Calculations on TiGeO4 (I41/a) with hybrid DFT (HSE06) yield an optical transition energy (median) of 7.947 eV. Calculations on LaKF4 (P4/mmm, tetragonal) with DFT-PBEsol yield an optical transition energy (median) of 12.11 eV. Calculations on ordered Sn0.5Ge0.5Se2 (P2221, orthorhombic) (superlattice period 2 + 2) with r2SCAN+D3(BJ) yield an optical transition energy (median) of 4.942 eV. Calculations on Mg2C3 (C2/m, monoclinic) with hybrid DFT (HSE06) yield an optical transition energy (median) of 5.112 eV. With MS0, we obtain for post-perovskite MgGeO3 (Cmcm, orthorhombic) an optical transition energy (median) of 11.39 eV. Calculations on LaGaTe2 (Pmn21, orthorhombic) with DFT-PBEsol yield an optical transition energy (median) of 2.904 eV and a harmonic mean of the directional hole effective masses of 0.353 m0. Calculations on Al2SeSBr2 (Pm) with CAM-B3LYP yield an optical transition energy (median) of 11.48 eV. With PBEsol+D3, we obtain for ordered Mg0.75Zn0.25S (P-43m, cubic) an optical transition energy (median) of 6.653 eV.